DFT results

| compound | symmetry | theory | remark | result |
|---|---|---|---|---|
| Ca2AlCrO5 | Ima2 | r²SCAN+U and HSE06 | signs depend on the cell's orientation | piezoelectric stress coefficient (e15) -0.33 C/m²; piezoelectric stress coefficient (e24) -0.09 C/m²; piezoelectric stress coefficient (e31) -0.79 C/m²; piezoelectric stress coefficient (e32) -0.41 C/m²; piezoelectric stress coefficient (e33) 0.23 C/m² |
| lithium titanium pyrophosphate (LiTiP2O7) | P21, no. 4 | r²SCAN+U and HSE06 | signs depend on the cell's orientation | piezoelectric stress coefficient (e34) 0.19 C/m²; piezoelectric stress coefficient (e36) -0.04 C/m² |
| strontium titanium oxide (SrTi2O5) | C2, no. 5 | DFT (r2SCAN) | signs depend on the cell's orientation | piezoelectric stress coefficient (e14) 0.00 C/m²; piezoelectric stress coefficient (e16) 0.06 C/m²; piezoelectric stress coefficient (e21) 0.23 C/m²; piezoelectric stress coefficient (e22) 2.28 C/m²; piezoelectric stress coefficient (e23) 0.10 C/m²; piezoelectric stress coefficient (e25) -0.02 C/m² |
| AgZnAsO4 | I-4 | DFT (r2SCAN) | signs depend on the cell's orientation | piezoelectric stress coefficient (e14) -0.34 C/m²; piezoelectric stress coefficient (e15) -0.30 C/m²; piezoelectric stress coefficient (e31) -0.68 C/m²; piezoelectric stress coefficient (e36) -0.44 C/m² |
| copper chromium sulfide (Cu2CrS4) | I-42m, no. 121 | r²SCAN+rVV10 and r²SCAN | signs depend on the cell's orientation | piezoelectric stress coefficient (e14) -0.08 C/m²; piezoelectric stress coefficient (e36) 0.04 C/m² |
| sodium zinc tin sulfide (Na2ZnSn2S6) | Fdd2, no. 43 | r²SCAN+rVV10 and r²SCAN | signs depend on the cell's orientation | piezoelectric stress coefficient (e15) 0.13 C/m²; piezoelectric stress coefficient (e24) -0.43 C/m²; piezoelectric stress coefficient (e31) 0.02 C/m²; piezoelectric stress coefficient (e32) -0.23 C/m²; piezoelectric stress coefficient (e33) -0.05 C/m² |
| Ba2CaBi2 intermetallic | Cmc21, no. 36 | r²SCAN+rVV10 and r²SCAN | signs depend on the cell's orientation | piezoelectric stress coefficient (e15) 0.06 C/m²; piezoelectric stress coefficient (e24) -0.11 C/m²; piezoelectric stress coefficient (e31) 0.16 C/m²; piezoelectric stress coefficient (e32) -0.23 C/m²; piezoelectric stress coefficient (e33) 0.22 C/m² |
| ordered Sr0.5Ca1.5CuO3 | Cm, no. 8 | r²SCAN and HSE06 | signs depend on the cell's orientation | piezoelectric stress coefficient (e11) -0.14 C/m²; piezoelectric stress coefficient (e12) -0.09 C/m²; piezoelectric stress coefficient (e13) 0.09 C/m²; piezoelectric stress coefficient (e15) -0.03 C/m²; piezoelectric stress coefficient (e24) 0.04 C/m²; piezoelectric stress coefficient (e26) 0.19 C/m² |
| Sr6Mn5O15 | R32 | r²SCAN+U and HSE06 | signs depend on the cell's orientation | piezoelectric stress coefficient (e11) -0.18 C/m²; piezoelectric stress coefficient (e14) -0.06 C/m² |
| mercury zinc sulfide (HgZn2S3) | Fdd2, no. 43 | DFT (r2SCAN) | signs depend on the cell's orientation | piezoelectric stress coefficient (e15) -0.29 C/m²; piezoelectric stress coefficient (e24) 0.32 C/m²; piezoelectric stress coefficient (e31) -0.33 C/m²; piezoelectric stress coefficient (e32) 0.30 C/m²; piezoelectric stress coefficient (e33) -0.01 C/m² |
| calcium bismuth vanadium oxide (Ca2BiVO6) | Cmc21, no. 36 | DFT (r2SCAN) | signs depend on the cell's orientation | piezoelectric stress coefficient (e15) 0.02 C/m²; piezoelectric stress coefficient (e24) -0.10 C/m²; piezoelectric stress coefficient (e31) 0.11 C/m²; piezoelectric stress coefficient (e32) 0.49 C/m²; piezoelectric stress coefficient (e33) 0.00 C/m² |
| YAgSe2 | P212121 | DFT (r2SCAN) | signs depend on the cell's orientation | piezoelectric stress coefficient (e14) 0.04 C/m²; piezoelectric stress coefficient (e25) -0.04 C/m²; piezoelectric stress coefficient (e36) -0.12 C/m² |